Q: What does HSE06 ΔSCF on r2SCAN geometries give for a Zn atom (neighbours O at 1.90, 1.92 and 1.93 Å; H at 1.79 Å; nearest metal In at 2.94 Å; 1.79 Å from the defect) at interstitial H (charge -1; as H on metal; nearest metals Zn at 1.8 Å, In at 1.9 Å, In at 2.8 Å, Ga at 2.8 Å and In at 3.1 Å) in low-density a-InGaZnO4 model with ρ = 5.24 g·cm⁻³ (remark: not checked against measurements; a learned potential made the glass; usually not the lowest form at this charge; without the cell's charged background, about 0.2 eV higher per unit of positive charge)?
A: The Zn 2p binding energy relative to the average for zinc in the defect-free film is -0.36 eV.